{"formula": "monoclinic tungsten gallium aluminum germanide W3GaAl3Ge2", "sg": "C2", "xc": "r2SCAN meta-GGA", "bare Drude plasma energy [eV]": 2.85, "minimum unscreened plasma energy over polarizations [eV]": 2.28, "lowest plasmon energy [eV]": 20.13, "αs (opaque sample) [%]": 54, "daylight transmission at 10 nm thickness [%]": 27, "energy width ΔE of the hyperbolic window [eV]": 0.00}
{"formula": "tetragonal intermetallic TiV4W5", "sg": "P4/mmm", "xc": "r2SCAN meta-GGA", "bare Drude plasma energy [eV]": 6.61, "minimum unscreened plasma energy over polarizations [eV]": 5.25, "lowest plasmon energy [eV]": 16.20, "αs (opaque sample) [%]": 35, "daylight transmission at 10 nm thickness [%]": 19, "energy width ΔE of the hyperbolic window [eV]": 0.00}